Simulation summary

We ran SG4 on In4PAs3 (R-3m) and found that its calculated band gap E<sub>g</sub> is 0.0 eV.

When Hf<sub>6</sub>In<sub>2</sub>S (Fm-3m, no. 225) is calculated with HSE06 hybrid DFT, the calculated band gap E<sub>g</sub> is 0.2 eV.

We ran r2SCAN meta-GGA on BaMg<sub>3</sub> (Fm-3m, no. 225) and found that its calculated band gap E<sub>g</sub> is 0.0 eV.

When the (001) facet of Ti<sub>4</sub>CSb<sub>2</sub> (I4/mmm, no. 139) (slab thickness = 14.0 Å) is calculated with r²SCAN+SOC, the calculated band gap E<sub>g</sub> is 0.0 eV.